First-principles data

## BNbRe (space group Fmmm, #69)
r2SCAN meta-GGA results
remark: doubtful: it includes the strain energy of another functional's geometry
formation energy: -0.42 eV/atom

## Ge₅N₈Si (space group Pm, #6)
PET-OMat-S (machine-learned potential) results
formation energy: -0.27 eV/atom